First-principles data

r²SCAN on HSE06 geometries gives the (V$_\text{O}$–S$_\text{O}$) defect complex in baddeleyite-type hafnium(IV) oxide (charge -1, spin 1/2, on the O site with 3 Hf at a mean 2.08 Å and the O site with 3 Hf at a mean 2.08 Å, about C1 symmetry, nucleus: Hf with 6 O at 2.03 to 2.30 Å and 1 S at 3.32 Å, 3.87 Å from the atom with the most spin) (remark: hardly checked against measurements for such a metal; this charge is never the stable one; the orbital term is left out, and may be large; the isotropic part lacks core polarization) a ¹⁷⁷Hf isotropic hyperfine parameter a$_{iso}$ of -26.7 MHz and a ¹⁷⁷Hf dipolar HFC A$_{dip}$ (A∥ = A$_{iso}$ + 2A_dip) of -1.01 MHz.